compound, system, method, remark, result
V_Ga near the a-Al2O3/a-InGaZnO4 interface, 0.4 angstroms inside the InGaZnO4 (amorphous) from interface 1, HISS, one site in one model; a metastable level in HSE06; the same calculation in HSE06 missed its lab check, (-2/-3) charge transition level above the VBM of amorphous InGaZnO4 2.02 eV
N in place of O with additional F near the interface of amorphous SiO2 atop amorphous InGaZnO4 in model 2, 6.4 angstroms inside the InGaZnO4 (amorphous) from interface 1, HISS, one site in one model; a metastable level in HSE06; its depth differs with its charge; the same calculation in HSE06 missed its lab check, (-1/-2) charge transition level above the VBM of amorphous InGaZnO4 1.50 eV